Crystal	Space group	Theory	Electronic density of states near the Fermi level (within about 0.4 eV) [states/eV per atom]
C6Si5Ta	No. 156	LDA	0.220